{"compound": "orthorhombic Ni3RhGe2", "space_group": "Pmc21", "method": "DFT-r2SCAN", "density [g/cm³]": 9.51, "energy above competing phases [meV/atom]": 4, "cohesive energy [eV/atom]": 4.87, "states at Fermi level [per eV per atom]": 0.31}
{"compound": "Ti48AlC8O16", "space_group": "P31m", "system": "no spin", "method": "DFT-r2SCAN", "density [g/cm³]": 4.90, "cohesive energy [eV/atom]": 6.08, "states at Fermi level [per eV per atom]": 0.615}